| compound | case | method | Ga–In distance of closest approach in the simulation cell [angstrom] | closest approach between any two indium atoms in the cell [angstrom] |
|---|---|---|---|---|
| InGaAs2 | PKA on the As sublattice, CuAu-ordered ZB, first shell 2 Ga and 2 In, 144 atoms per supercell, 0 K, recoil direction [-1 0.25 0.08], 41° off the closest bond, b = 1.6 Å from the Ga atom 1.9 Å downstream, single run, E_R = 17.2 eV | r2SCAN molecular dynamics | 2.73 | 2.73 |